Calculated properties

Compound	Symmetry	Case	Functional	Remark	Result
Ge–H oxidation reaction of GeH(GeH3)2-H (a model cluster for germanium) with the HO2⁻ ion in aqueous solution	-	2 further explicit waters, etchant at 1 mol/L, one-step oxidation	r2SCAN-D4/SMD//B3LYP-D4	this method missed its lab check	G(reactant complex) − G(separated reactants) at 25 °C 26.8 kJ mol⁻¹; free-energy barrier from the separated reactants for formation of the Ge–O and H–O bonds with cleavage of the Ge–H and O–O bonds at 25 °C 83.2 kJ mol⁻¹; ΔG(separated reactants → product complex) at 25 °C -335.8 kJ mol⁻¹
decomposition of surface-bound CNH to surface NH and a C adatom on Si-terminated tetragonal MoSi2(112)	-	-	RPBE//rev-vdW-DF2	not checked against measurements; the surface itself rearranges	reaction energy relative to isolated adsorbed species, without coadsorbate interactions -0.20 eV
gas-phase dissociative ionization e⁻ + AlBr3(NCMe) → AlBr2(NCMe)⁺ + Br + 2 e⁻	-	NCMe: acetonitrile	B2GP-PLYP-D3(BJ)//ωB97X-D3(BJ)	not checked against measurements	thermochemical threshold at 0 K 10.15 eV
otherwise H-covered 4H-SiC(0001)	-	reaction GeH4(g) → GeH3* + H* (dissociative adsorption) at two neighbouring top atoms (bare Si and bare Si), 0.98 nm² cell	RPBE//r2SCAN+rVV10	not checked against measurements; its electronic state is in doubt; other bonds change too	energy change on going from the separated reactants to the product -1.15 eV
gas-phase dissociation HfCp(OMe) → HfCp + OCH3	-	-	ωB97M-V//ωB97X-D3(BJ)	not checked against measurements; spin-contaminated	bond dissociation energy (BDE) at 0 K 5.26 eV
gaseous SbMeCl2	-	-	PBE0-D3(BJ)	-	molecular dipole moment 3.07 D; E_HOMO -7.67 eV; calculated HOMO–LUMO gap 6.06 eV; zero point energy 101.0 kJ mol⁻¹; standard molar entropy at 298 K 353 J/(mol K); harmonic frequency of the mode with the highest IR intensity 353 cm-1
α-quartz SiO2	P3_221, No. 154	vanadium substitutional on Si, charge 0, spin 1/2, about C2 symmetry	DD-PBE0 on HSE06 geometries	-	total spin population on the O atoms 0.06 electrons; total spin population on the Si atoms 0.01 electrons; total spin population on the V atoms 0.93 electrons
splitting of a free BCl3(PH3) molecule into neutral BCl2(PH3) and Cl fragments	-	-	CCSD(T)//ωB97X-D3(BJ)	not checked against measurements	bond dissociation energy (BDE) at 0 K 4.46 eV
α-PbO2-type TiO2 with 4 Ga for Ti and 4 Sb for Ti in 8 formula units	-	lowest arrangement found, stress-free	HSE06 on r2SCAN+rVV10 geometries	the same calculation in r2SCAN+rVV10 missed its lab check; these methods wrongly put other TiO2 phases below rutile; the α-PbO2-type cell's phonons weren't tested	energy difference ΔE relative to the rutile structure 55.8 meV per formula unit
wurtzite-structure GaN with 18.8% cation-site occupancy by hafnium and 6.25% charge-compensating metal-site vacancies	-	stress-free, one quasi-random Ga36Hf9N48 cell, uniform polarization reversal through the layered hexagonal structure	DFT (r2SCAN)	the same calculation in r2SCAN+rVV10 missed its lab check; real films switch at far lower fields	intrinsic coercive field from max. dE/dP along the path, forward switching 26.3 MV/cm; intrinsic coercive field from the maximum slope of the switching path, backward 28.8 MV/cm
ZnCl2(100) (δ polymorph)	-	reaction Zn* + 2 Cl* + 2 C2H6(g) → Zn vacancy + Zn(C2H5)2(g) + 2 HCl(g) at a top Zn atom (originally bonded to 4 Cl), 1.82 nm² cell	ωB97M-V//r2SCAN+rVV10	r2SCAN+rVV10 missed its lab check on which materials etch	overall reaction energy, normalized per atom removed 5.84 eV
aqueous oxidation of the Si-As bond of SiH2(OH)-AsH2 (a cluster model of arsenic-doped silicon) by H2O2	-	3 further explicit waters, etchant at 1 mol/L, multistep oxidation	r2SCAN-D4/SMD//B3LYP-D4	this method missed its lab check	G(reactant complex) − G(separated reactants) at 25 °C 18.7 kJ mol⁻¹; G_rel of the intermediate (adduct, 25 °C, separated reactants as reference) 55.5 kJ mol⁻¹; Gibbs energy of the second transition state relative to the separated reactants (As-O forms, Si-As breaks, O-O breaks and 2 H transfers, 25 °C) 55.4 kJ/mol; ΔG(separated reactants → product complex) at 25 °C -362.2 kJ mol⁻¹